DFT results

bismuth titanium oxide Bi4Ti3O12 (C2/m) by r2SCAN shifted to the HSE06 gap => index of refraction at 589 nm for light polarized 46° from the c-axis 2.39, refractive index at 589 nm for light polarized along b 2.50, RI at 589 nm (vibration direction 39° from a) 2.52; vs experiment: Bi4Ti3O12 (phase not stated): refractive index 2.59 (single crystal)
RbAuS3 (C2/c) by r2SCAN+rVV10 => shortest S–S bond length 2.10 Å, Au–S nearest-neighbor distance 2.29 Å, Rb–S nearest-neighbor distance 3.27 Å
La-Pt-Cu compound La4Pt2Cu5 (P2/m) by r²SCAN => computed energy gap 0.00 eV
Hf2Ni3Zn2 (R-3m) by r²SCAN => resistivity–mean free path product along the worst axis 24.4 ×10⁻¹⁶ Ω m², degree of spin polarization of the current 30 %
cubic YOF (F-43m) by r²SCAN => slope of Eg versus pressure 24.0 meV/GPa, computed dE_g/d ln V -3.73 eV, computed volume deformation potential of the minimum direct band gap -3.90 eV, bulk modulus B 156 GPa
SrMgV(PO4)2 (P-1) by r2SCAN+U => elastic stiffness C45 1.2 GPa, elastic stiffness C46 -2.0 GPa, elastic stiffness C56 7.7 GPa
La-Mg-Rh compound LaMg11Rh (C2/m) by r²SCAN => elastic stiffness C11 80.0 GPa, elastic stiffness C12 29.3 GPa, elastic stiffness C13 22.9 GPa, elastic stiffness C22 74.2 GPa, elastic stiffness C23 39.1 GPa, elastic stiffness C33 79.3 GPa
TlAuBr6 (P-1) by HSE06 => computed direct band gap 2.09 eV, computed band gap with SOC 1.96 eV, computed lowest direct energy gap with spin–orbit effects 2.00 eV
barium iridium gold carbide Ba2IrAuC (P4/mmm) by r²SCAN => N(EF) with SOC 0.44 per eV per atom
Zr-Ag-Zn compound Zr3Ag2Zn (P4/mmm) by r²SCAN => formation energy per atom -0.09 eV atom⁻¹
barium lanthanum yttrium telluride Ba4La3YTe8 (R-3m) by r2SCAN+rVV10 => volume 37.0 Å³/atom
La-Ni-Ag-Zn compound La2NiAgZn (P21/m) by r²SCAN => Im ε_inter at ħω = 0.5 eV 84, Im ε_inter at ħω = 0.75 eV 55, Im ε_inter at ħω = 1 eV 41, Im ε_inter at ħω = 1.25 eV 29, Im ε_inter at ħω = 1.5 eV 23, Im ε_inter at ħω = 2 eV 18
iron tantalum oxide FeTaO4 (Pbcn) by r2SCAN+U => average QTAIM atomic volume of Fe 7.7 Å³, average QTAIM atomic volume of Ta 9.1 Å³, average QTAIM atomic volume of O 12.4 Å³
C2H8AgAsF6N2 (Pnma) by r2SCAN + SOC => SOC-induced valence-band spin splitting 0.00 meV, spin-splitting coefficient αVB 0.00 eV Å, conduction-band spin splitting Δc 0.00 meV, conduction-band spin-splitting coefficient α 0.00 eV Å
titanium tantalum vanadium oxide TiTaVO6 (P42nm) by r2SCAN+U => formation energy per atom -3.07 eV atom⁻¹
Au2GaSb (R3m) by r²SCAN => shear modulus 16.3 GPa, Young modulus 46.1 GPa, Poisson's ratio 0.41, density 11.4 g cm⁻³, bulk modulus B 88.1 GPa, universal elastic anisotropy index 1.3